Crystal  Symmetry  Theory  Formation energy from the elements [eV/atom]
NiCo2  Pnma  r2SCAN  0.00